Compound & Space group & System & Functional & Remark & Result \\
\hline
Pt$_{3}$Ag$_{2}$ & R-3m & neutral point defect $\mathrm{V_{Ag}}$, Pt-rich case, periodic cell with 35 atoms & DFT-PBEsol & - & defect formation energy 1.04 eV \\
(100)-oriented Al$_{3}$P$_{2}$Sb surface & Imm2 & 12.1 Å slab & optB86b-vdW & - & electron affinity 4.45 eV \\
(110)-oriented CoAsO$_{4}$ surface & Imma & 6.0 Å slab & HSE12 & - & electron affinity 4.01 eV \\
Cu$_{2}$Co$_{8}$Ni & C2/m & - & DFT-HSE06 & doubtful: the cell isn't fully relaxed & calculated band gap 0.00 eV \\
Ni$_{3}$CuAl$_{6}$ & P3m1 & point defect $\mathrm{Au_{Cu}}$, 1 out of 4 & DFT-r2SCAN & - & substitution energy -0.13 eV \\
InGaSb$_{2}$ & Pmn2$_{1}$ & point defect $\mathrm{Al_{In}}$ (site 2 of 2), 1 out of 8 & DFT (LDA) & doubtful: it includes the strain energy of another functional's geometry & substitution energy -0.09 eV \\
CePd2Ge2 & I4/mmm & neutral vacant Ge site, 25-atom host supercell & DFT-PBEsol & - & mean outward shift of the defect site's first shell of neighbours -0.150 Å; largest shift of a host atom 0.171 Å \\
(100)-oriented Fe$_{4}$Co$_{3}$ surface & I4/mmm & 4.2 Å slab & DFT-r2SCAN & - & mean distance to the nearest neighbour 2.406 Å; distance between the film's outermost nuclei 2.782 Å; shortest distance between two atoms 2.364 Å \\
Ba$_{2}$LuInSe$_{5}$ & P2$_{1}$ & neutral point defect $\mathrm{V_{In}}$, 36-atom supercell, referenced to the pure elements & DFT-r2SCAN & - & defect formation energy 3.72 eV \\
Ni$_{3}$Sn$_{2}$In & Cmcm & - & DFT-PBEsol & - & calculated band gap 0.00 eV \\
Ag$_{4}$Al$_{3}$GaSe$_{8}$ & P1 & - & DFT-PBEsol & - & calculated band gap 0.97 eV \\
zinc germanium arsenide (ZnGeAs$_{2}$) & P-4m2 & point defect $\mathrm{Sn_{Ge}}$, 1 out of 8 & DFT (LDA) & doubtful: it includes the strain energy of another functional's geometry & substitution energy -0.12 eV \\